## tetragonal VNb5HfN7 in I4mm
MACE-MPA-0 (machine-learned potential) results
remark: without LO-TO splitting
highest zone-center phonon frequency: 605 cm-1

## thortveitite-type Mg2As2O7 in C2/m
PBEsol results
calculated smallest direct gap: 3.189 eV

## hexagonal AlV2TiC2 in P6_3/mmc
PBEsol results
formation energy: -0.71 eV/atom

## C16H11ClO in P1, +0.75% uniaxial strain along [010]
rVV10 results
remark: doubtful
mean electron effective mass: 6.37 m_e

## rhombohedral BiHfMg2O6 in R3, (0001)-plane biaxial strain: -1.2%
PBEsol results
volume: 11.8 Å³/atom

## rhombohedral HfSc2SrO6 in R-3
GW (G₀W₀@r²SCAN) results
calculated smallest direct gap: 6.710 eV

## tetragonal Al2CuPS2 in I-4m2
PET-MAD-S 1.6+D3(BJ) (machine-learned potential) results
elastic constant C44: 48.97 GPa
Poisson's ratio (Hill average): 0.307
longitudinal speed of sound in a polycrystal: 6.547 km/s
transverse speed of sound in a polycrystal: 3.457 km/s
elastic Debye temperature: 432.9 K

## Ni7Ag in Fm-3m
PBEsol results
bulk modulus: 208 GPa